First-principles data

| Compound | Symmetry | System | Theory | Computed band gap [eV] | experimental value |
|---|---|---|---|---|---|
| 27R-SiC | - | [0001] axis strained uniaxially by -1% | r2SCAN | 2.36 | unstrained SiC (4H, P63mc): band gap = 3.23 eV (approximate) |
| rutile GeO2 | P42/mnm | - | HSE06 | 3.74 | optical gap = 5.35 eV (rutile, direct-allowed transition) |